W3O8Cl2 (space group P6mm, hexagonal) / DFT-r2SCAN / calculated band gap: 1.82 eV